Simulation summary

Task: estimate the B3LYP-D4/C-PCM result for the transition state in the aqueous cleavage of the Ga-O bond of Ga(OH)2(H2O)-OSi(OH)3 (a cluster model of a silicate of Ga) by OH⁻ (3 further explicit waters, etchant at 1 mol/L, hydrolysis; at this point: Ga-O breaks and 2 H transfers).
Answer: Ga-O distance (bond to the leaving group) 2.133 Å and magnitude of the imaginary frequency 1227 cm-1

Task: estimate the RPBE + a wind-force scattering model result for the hop of a host Si atom into an adjacent Si vacancy in TiSi (titanium silicide) (Pnma) (3.42 Å jump with fractional vector 0.5, 0, -0.21) (remark: the same calculation in r2SCAN missed its lab check; may be far off, as the crystal has few carriers; its sign is often wrong in transition metals).
Answer: electron-wind coefficient K, the wind's effective charge times the resistivity (negative if pushed along the electron flow) (current along the jump) 93 μΩ cm

Q: What does RPBE ΔSCF on r2SCAN+rVV10 geometries give for a surface Si atom (bonded to 3 Co and 3 Si, and to Cl and Ta of the adsorbate; level with the adsorbate-free surface's top heavy atom; one of 2 alike) beside intact adsorbed TaCl5 on pristine CoSi$_{2}$(111) terminated by a complete Si–Co–Si triple layer (coverage 0.91 per nm²) (remark: its lab check passed, but had no case like this; at best metastable, as a reacted form is lower)?
A: The core-level Si 2p3/2 binding energy (from the Fermi level, calibrated to one measured line) is 99.68 eV and the core-level Si 2p3/2 binding-energy shift (relative to the substrate's own line) is 0.19 eV.

Q: What does HSE06 give for a substitutional Ru impurity at the Hf site in monoclinic HfO$_{2}$ (P2$_{1}$/c) (charge +1, spin 3/2, about C1 symmetry, nucleus: Ru with 6 O at 1.87 to 2.06 Å, part of the defect and with the most spin) (remark: transition-metal guests' couplings missed their lab check; the orbital term is left out, and may be large)?
A: The isotropic ¹⁰¹Ru hyperfine coupling a is 68.7 MHz and the axial ¹⁰¹Ru hyperfine coupling b (A∥ = a + 2b) is -2.23 MHz.

Q: What does harmonic transition-state theory on r2SCAN+rVV10//rev-vdW-DF2 give for the formation of HfCl$_{3}$* and HCl* from HfCl$_{4}$* and H* on the silicon-terminated HfSi(210) surface (indexed with b < c < a) (remark: the same calculation in rev-vdW-DF2 missed its lab check on barriers; a reactant or product has no intact minimum)?
A: The log10 of the forward rate constant in s⁻¹ (200 °C, per site at unit coverages) is -8.8, the log10 of the forward rate constant in s⁻¹ (300 °C, per site at unit coverages) is -4.8 and the log10 of the forward rate constant in s⁻¹ (400 °C, per site at unit coverages) is -2.0.

Task: estimate the r2SCAN+rVV10 result for pseudomorphic Ta on Au(100).
Answer: biaxial misfit strain (positive if stretched) (against its own bcc (100)) -12.0 % and biaxial misfit strain (positive if stretched) (against fcc (100) at the same volume per atom) -1.2 %

Q: What does (RPA+rSE)@PBEsol//r2SCAN+rVV10 give for the reaction Cl(surface) + HF(g) → F(surface) + HCl(g) on Si(100)-(2×1), with one Cl on each dimer atom, after replacing 1.7 Cl per nm² by F (1.18 nm² cell) (remark: r2SCAN+rVV10 missed its lab check on metals)?
A: The mean reaction energy (from zero up to this coverage) is -0.24 eV.

Q: What does ωB97X-D3(BJ) give for gaseous SiMe2(OEt)⁺ (singlet, cation of: ethoxodimethylsilicon)?
A: The Si-C distance (center to ligand) is 1.817 Å, the Si-O distance is 1.571 Å, the C-Si-C angle is 123 degrees, the smallest C-Si-O angle is 116 degrees and the largest C-Si-O angle is 121 degrees.

Q: What does ωB97M-V without VV10//ωB97X-D3(BJ) give for gaseous Bi(vinyl) (name: vinylbismuth)?
A: The dipole moment is 0.05 D.

Task: estimate the HSE06 result for a substitutional Si impurity at the N site in wurtzite AlN (P6$_{3}$mc) (charge +1, spin 1, about Cs symmetry, nucleus: Al with 3 N at 1.84 to 1.87 Å and 1 Si at 2.31 Å, 2.31 Å from the atom with the most spin, mean of 2 alike).
Answer: quadrupole coupling eQVzz/h of ²⁷Al 9.33 MHz, field-gradient asymmetry η 0.42, net spin on the atom (in its Voronoi cell) 0.126 electrons, net s spin on the atom (in its PAW sphere) 0.008 electrons, net p spin on the atom (in its PAW sphere) 0.037 electrons and net d spin on the atom (in its PAW sphere) 0.016 electrons

Task: estimate the RPBE result for C segregated interstitially to the Σ9 (114)[1-10] STGB in bcc W (one C atom per 0.21 nm² of boundary, pulled along its normal at 0 K with the lateral lattice held, 34-site bicrystal 4.5 Å across at its narrowest with boundaries 13 Å apart, strain counted from the clean bicrystal's length, tension positive) (remark: not fully relaxed).
Answer: normal stress (at 16.5% strain) 25.7 GPa and normal stress (at 18% strain) 25.7 GPa

Q: What does HSE06 + transition-state theory with a kT/h prefactor give for near-interface V_N, Si$_{3}$N$_{4}$ on the polar faces of GaN (1.2 Å into the amorphous Si3N4 from interface 1, the Ga face, (0001), of GaN against Si3N4, total charge +2, reaction: H in the N vacancy → the vacancy + H on a nearby anion) (remark: one path at one site in one model; a higher saddle may be missing; more than one step, with one saddle converged; the products have a lower arrangement; not checked against measurements)?
A: The log10 of the zero-point-corrected reverse rate per second (at 125 °C) is -17.5 and the log10 of the zero-point-corrected reverse rate per second (at 400 °C) is -4.8.

Q: What does ωB97M-V/SMD//B3LYP-D4 give for the aqueous cleavage of the Ta-O bond of TaO(OH)2-OTaO(OH)2 (a cluster model of Ta2O5) by acid hydrolysis with H3O⁺ (2 further explicit waters, etchant at 1 mol/L, hydrolysis) (remark: this method missed its lab check; includes the metal's uptake of water; the metal may hold too few waters; forms with a further bridge, which can be much lower, were left out)?
A: The Gibbs energy of the reactant complex relative to the separated reactants (25 °C) is -63.2 kJ/mol, the Gibbs energy of the transition state relative to the separated reactants (Ta-O breaks, 25 °C) is 5.3 kJ/mol and the Gibbs energy of the product complex relative to the separated reactants (25 °C) is -31.9 kJ/mol.

Q: What does transition-state theory on rev-vdW-DF2//r2SCAN+rVV10 give for bis(cyclopentadienyl)dimethylhafnium adsorbed on a full inhibitor layer of bis(dimethylamino)dimethylsilane (bound by SiMe2(NMe2)2 + H* → SiC4H12N* + C2H7N; 2.1 per nm²), less one molecule per cell, on amorphous SiO$_{2}$ with 4.1 OH/nm² (1.45 nm² cell, gas at 10 Pa) (remark: not checked against measurements; one patch of a glass that a learned potential made; the reference layer relaxed to a lower form; the slab has a lower form; with estimated vibrations)?
A: The log10 of the equilibrium fractional coverage by the intact molecule, ignoring reactions (250 °C) is -7.8.

Task: estimate the r2SCAN with half a core hole result for an O atom (neighbours Ga at 1.84 Å (which has 4 O), Zn at 1.88 Å (3 O), In at 2.15 Å (5 O); 2.98 Å from the defect) at an O vacancy (charge +2; the missing O was bonded to 1 In, 1 Ga and 1 Zn; nearest metals In at 2.2 Å, Zn at 2.2 Å, Ga at 2.8 Å, Zn at 3.1 Å and In at 3.5 Å) in amorphous InGaZnO4 of low density (5.24 g/cm³) (1 eV broadening, energy scale calibrated to ZnO's measured peak) (remark: not checked against measurements; a learned potential made the glass; includes a lasting rearrangement of the glass).
Answer: peak cross-section of the O K-edge absorption (1st of 3 peaks) 1.10 Mb, peak cross-section of the O K-edge absorption (2nd of 3 peaks) 0.92 Mb and peak cross-section of the O K-edge absorption (3rd of 3 peaks) 0.60 Mb

Task: estimate the binary-encounter-Bethe (BEB) theory on Hartree-Fock orbitals with an ωB97M-V threshold result for gaseous HfCp2F2 (name: bis(cyclopentadienyl)difluorohafnium) (remark: not checked against measurements; Hartree-Fock's electronic state may differ from DFT's).
Answer: electron-impact ionization rate coefficient (Maxwellian electrons, kT = 2 eV) 7.3e-16 m³/s, electron-impact ionization rate coefficient (Maxwellian electrons, kT = 3 eV) 5.2e-15 m³/s, electron-impact ionization rate coefficient (Maxwellian electrons, kT = 5 eV) 3.1e-14 m³/s and electron-impact ionization rate coefficient (Maxwellian electrons, kT = 10 eV) 1.6e-13 m³/s